rigid-ion Morse (force field) run on cubic ordered Mg0.75Zn0.25O (Pm-3m, no. 221), +1.5% shear strain between [001] and [110] finished: strain energy per atom = 0.723 meV atom⁻¹, shear component of the stress tensor = 1.641 GPa